Crystal  Case  Method  Remark  Ir 4f7/2 BE (vs. EF, one-point calibration to experiment) [eV]  Iridium 4f7/2 core-electron binding energy shift (ΔCEBE) from the same level in the substrate [eV]
bare Ir(111)  surface Ir atom (bonded to 9 Ir, and to Cl and Si of the adsorbate; 0.1 Å above the adsorbate-free surface's top heavy atom) beside intact adsorbed SiCl2, coverage 0.98 per nm²  RPBE ΔSCF on r²SCAN+rVV10 geometries  its lab check passed, but had no case like this; at best metastable, as a reacted form is lower  60.51  -0.30